Simulation summary

[r2SCAN ΔSCF] α-aluminium oxide in R-3c, #167, vacancy-N pair (V_O–N_O), charge +1, atom: Al with 4 O at 1.78 to 2.00 Å and 1 N at 1.87 Å, 1.9 Å from the defect (remark: such values missed their lab check, which had only other elements): Al 2p XPS chemical shift relative to the defect-free host = -0.16 eV, initial-state Al 2p binding-energy shift with respect to the pristine crystal = -0.08 eV, ΔE_B(Al 2p) due to final-state effects (vs. the pristine host) = -0.08 eV